{"formula": "Ag1 As2 In1", "sg": "P2/m", "xc": "DFT (r2SCAN)", "D(E) averaged from about 0.2 eV below to about 0.2 eV above EF [states/eV per atom]": 0.384, "directionally averaged bare plasma frequency [eV]": 5.968, "direction-averaged ρλ [10⁻¹⁶ Ω m²]": 13.13}
{"formula": "Ag2 As1 Cu1 Te4", "sg": "I4̄", "case": "(110)-plane biaxial strain: +1%", "xc": "DFT (r2SCAN)", "D(E) averaged from about 0.2 eV below to about 0.2 eV above EF [states/eV per atom]": 0.235, "strain energy Es [meV atom⁻¹]": 1.355, "half-trace of the in-plane stress tensor (compression negative) [GPa]": 0.701}
{"formula": "In5Zn", "sg": "Cmmm", "xc": "DFT (r2SCAN)", "D(E) averaged from about 0.2 eV below to about 0.2 eV above EF [states/eV per atom]": 0.439, "directionally averaged bare plasma frequency [eV]": 10.31, "direction-averaged ρλ [10⁻¹⁶ Ω m²]": 7.074}
{"formula": "Hg5Cu", "sg": "P4/mmm", "xc": "WC", "D(E) averaged from about 0.2 eV below to about 0.2 eV above EF [states/eV per atom]": 0.337}
{"formula": "C1 Ga1 Y2", "sg": "R3̄m", "xc": "hybrid DFT (HSE06)", "D(E) averaged from about 0.2 eV below to about 0.2 eV above EF [states/eV per atom]": 0.467, "⟨vF⟩ [10⁵ m/s]": 3.941}
{"formula": "Ge1 Sc2 Se1", "sg": "R3̄m", "case": "constrained to the Sc₂GeS lattice", "xc": "vdW-DF3-opt1", "D(E) averaged from about 0.2 eV below to about 0.2 eV above EF [states/eV per atom]": 0.240, "⟨vF⟩ [10⁵ m/s]": 5.216}
{"formula": "In1 Ni3", "sg": "P6₃/mmc", "case": "(112̄0)-plane biaxial strain: +1.5%", "xc": "N12", "D(E) averaged from about 0.2 eV below to about 0.2 eV above EF [states/eV per atom]": 1.290, "near-EF spin polarization [%]": -23.68, "max. atomic spin moment ms [μB]": 0.113, "strain energy Es [meV atom⁻¹]": 3.831, "half-trace of the in-plane stress tensor (compression negative) [GPa]": 3.503}
{"formula": "B2 Re1 Ti1", "sg": "Amm2", "xc": "AM05", "D(E) averaged from about 0.2 eV below to about 0.2 eV above EF [states/eV per atom]": 0.420, "⟨vF⟩ [10⁵ m/s]": 4.726}
{"formula": "YPdP", "sg": "P63/mmc", "case": "+3% biaxial strain in the (0001) plane, other dimensions held", "xc": "r2SCAN+rVV10", "remark": "doubtful: the average over energy may be far from the value at the Fermi level itself, and can even change the other way", "D(E) averaged from about 0.2 eV below to about 0.2 eV above EF [states/eV per atom]": 0.304}
{"formula": "Pt2 S1 Se2 Te1", "sg": "P3m1", "xc": "hybrid DFT (HSE06)", "D(E) averaged from about 0.2 eV below to about 0.2 eV above EF [states/eV per atom]": 0.110}
{"formula": "N4 Nb2 Ta1 Zr1", "sg": "P3m1", "xc": "hybrid DFT (HSE06)", "D(E) averaged from about 0.2 eV below to about 0.2 eV above EF [states/eV per atom]": 0.155}
{"formula": "Hg2 Y1", "sg": "P6/mmm", "xc": "MS2", "D(E) averaged from about 0.2 eV below to about 0.2 eV above EF [states/eV per atom]": 0.602, "⟨vF⟩ [10⁵ m/s]": 5.945}
{"formula": "Rh1 V1 Zn1", "sg": "P4/nmm", "case": "(001) in-plane biaxial strain of -3%, no out-of-plane cell relaxation", "xc": "DFT (r2SCAN)", "remark": "doubtful: the average over energy may be far from the value at the Fermi level itself, and can even change the other way", "D(E) averaged from about 0.2 eV below to about 0.2 eV above EF [states/eV per atom]": 0.556}
{"formula": "Au2 Ba1 Y1", "sg": "P4/mmm", "xc": "LAK", "remark": "doubtful", "D(E) averaged from about 0.2 eV below to about 0.2 eV above EF [states/eV per atom]": 0.809}
{"formula": "V4WRu", "sg": "P4/mmm", "xc": "HSE12s", "D(E) averaged from about 0.2 eV below to about 0.2 eV above EF [states/eV per atom]": 0.537}
{"formula": "Al1 Nb2 V3", "sg": "R3̄m", "case": "(112̄0)-plane biaxial strain: +1.2%", "xc": "r2SCAN-L", "D(E) averaged from about 0.2 eV below to about 0.2 eV above EF [states/eV per atom]": 1.066}